Computed values

1. film of C49 ZrSi₂(021) on rhombohedral BaTiF₆(112̄0), coincidence cell 3: r²SCAN+rVV10 minimum atom–atom distance between film and substrate 1.78 Å, interface dipole barrier 0.246 eV
2. Pnma Ca2SiO4(010) on Pnma Ca2GeO4(010), fit 2: r²SCAN+rVV10 ideal work of separation 2.61 J/m^2, minimum atom–atom distance between film and substrate 2.31 Å, interface dipole barrier -0.179 eV
3. interface between amorphous Y₂O₃ and GaN: r²SCAN with hybrid band edges (remark: a learned potential made the glass; this method failed a lab check: barrier for electrons) ΔEc (insulator relative to the semiconductor) 1.43 eV
4. α-AlAsO₄(0001) covered by rhombohedral ZnGeO₃(0001): r²SCAN+rVV10 with HSE06 band edges band offset VBM(film) − VBM(substrate) 0.589 eV, band offset CBM(film) − CBM(substrate) -1.18 eV
5. film of tetragonal CsAgO(110) on cubic AlP(110): r²SCAN+rVV10 ideal work of separation 0.327 J/m^2, minimum atom–atom distance between film and substrate 3.11 Å, interface dipole barrier -1.86 eV
6. film of tetragonal YPO₄(100) on tetragonal Ba₂ZrO₄(110), coincidence cell 2: r²SCAN+rVV10 ideal work of separation 1.45 J/m^2, minimum atom–atom distance between film and substrate 2.09 Å, interface dipole barrier 0.528 eV
7. film of tetragonal AgAlSe₂(101) on cuprite Cu₂O(110): r²SCAN+rVV10 ideal work of separation 0.923 J/m^2, minimum atom–atom distance between film and substrate 1.79 Å, interface dipole barrier 0.101 eV
8. orthorhombic RbO(011) covered by hexagonal MoS₂(0001), coincidence cell 2: r²SCAN+rVV10 with HSE06 band edges band offset VBM(film) − VBM(substrate) -0.333 eV, band offset CBM(film) − CBM(substrate) -2.39 eV
9. P63mc ZnO(11-20) on F-43m GaP(100): r²SCAN+rVV10 with HSE06 band edges band offset VBM(film) − VBM(substrate) -1.46 eV, band offset CBM(film) − CBM(substrate) -1.15 eV
10. film of face-centered cubic Ag(111) on tetragonal YPO₄(110): r²SCAN+rVV10 (remark: this method failed a lab check: work of separation) ideal work of separation 0.584 J/m^2
11. film of cubic TiN(100) on trirutile MgTa₂O₆(100): r²SCAN+rVV10 minimum atom–atom distance between film and substrate 2.07 Å, interface dipole barrier -2.04 eV
12. film of hexagonal Zr(0001) on rhombohedral Ga₂O₃(0001): r²SCAN+rVV10 minimum atom–atom distance between film and substrate 2.04 Å, interface dipole barrier 0.679 eV
13. film of tetragonal HgI₂(001) on hexagonal MoTe₂(0001): r²SCAN+rVV10 ideal work of separation 0.219 J/m^2, minimum atom–atom distance between film and substrate 3.90 Å, interface dipole barrier 0.0460 eV
14. Ag(110)/1L-PtS₂ junction: r²SCAN+rVV10 work of separation without relaxation 0.903 J/m^2, vertical separation dz at the interface 2.32 Å, work function Φ of the contact 4.14 eV, vacuum-level shift ΔE_vac upon sheet adsorption 0.869 eV
15. P4/mmm MnPt(110) on Cmce BaB2Se6(001): r²SCAN+rVV10 with HSE06 band edges (remark: this method failed a lab check: a barrier's change between two metals on one substrate) n-SBH 1.96 eV, p-SBH 0.633 eV
16. K/AlSb(001) contact: DFT (r2SCAN) interfacial energy per unit area (γ_int) -0.665 J/m^2
17. film of fcc Au(111) on orthorhombic TiGe₂(010): r²SCAN+rVV10 ideal work of separation 2.31 J/m^2, minimum atom–atom distance between film and substrate 2.50 Å, work function of the film minus that of the substrate 0.596 eV
18. tetragonal Ta₂Ni(110)/loellingite FeAs₂(101): r²SCAN+rVV10 with HSE06 band edges (remark: this method failed a lab check: a barrier's change between two metals on one substrate) n-SBH 0.720 eV, p-SBH 0.604 eV
19. ordered Mg₀.₇₅Zn₀.₂₅Te (#215), (221) surface: DFT (r2SCAN) surface energy γ 0.51 J/m^2
20. Fm-3m PbSe(110) on Pnma LaLuO3(001): r²SCAN+rVV10 ideal work of separation 1.12 J/m^2, minimum atom–atom distance between film and substrate 2.28 Å, interface dipole barrier 0.574 eV
21. film of cubic HoTl(110) on cubic InSb(110): r²SCAN+rVV10 (remark: this method failed a lab check: work of separation) ideal work of separation 1.32 J/m^2
22. bilayer with MoS₂ on top of BiOI: HSE06 with r²SCAN's spin-orbit shift theoretical bandgap of the bottom layer 2.01 eV, theoretical bandgap of the top layer 2.07 eV
23. hexagonal Co(0001)/hexagonal Al₅C₃N(0001): r²SCAN+rVV10 with HSE06 band edges (remark: this method failed a lab check: a barrier's change between two metals on one substrate) n-SBH 0.653 eV, p-SBH 1.65 eV
24. film of cubic LaPt₂(111) on L12 HfIr₃(111): r²SCAN+rVV10 ideal work of separation 4.06 J/m^2, minimum atom–atom distance between film and substrate 2.68 Å, work function of the film minus that of the substrate -1.03 eV
25. monoclinic Ga₂O₃(100) covered by rhombohedral KNdS₂(101̄4): r²SCAN+rVV10 with HSE06 band edges (remark: 4f levels left out) band offset VBM(film) − VBM(substrate) 2.03 eV, band offset CBM(film) − CBM(substrate) 0.934 eV
26. Cmcm NbB(111) on Cmc21 Zn2PN3(100): r²SCAN+rVV10 minimum atom–atom distance between film and substrate 1.56 Å, interface dipole barrier 0.252 eV
27. P4/nmm ZrS(001) on R-3m KYS2(10-14): r²SCAN+rVV10 minimum atom–atom distance between film and substrate 2.93 Å, interface dipole barrier 0.344 eV
28. cubic SrTiO₃(110) covered by cubic AlAs(110): r²SCAN+rVV10 with HSE06 band edges band offset VBM(film) − VBM(substrate) 3.17 eV, band offset CBM(film) − CBM(substrate) 1.81 eV
29. CaGa deposited on amorphous HfO₂: DFT (r2SCAN) (remark: a learned potential made the glass; this method failed a lab check: effective work function on HfO₂) metal gate effective work function 3.26 eV
30. Ir(111)/Ta₂O₅(111): r²SCAN+rVV10 with HSE06 band edges n-SBH 1.55 eV
31. film of cubic CaF₂(111) on cubic BaO(100): r²SCAN+rVV10 ideal work of separation 0.302 J/m^2, minimum atom–atom distance between film and substrate 2.89 Å, interface dipole barrier 0.115 eV
32. Nb₃Mn deposited on amorphous Al₂O₃: DFT (r2SCAN) (remark: a learned potential made the glass) workfunction of the detached gate metal 3.79 eV, ideal work of separation with unrelaxed surfaces 2.76 J/m^2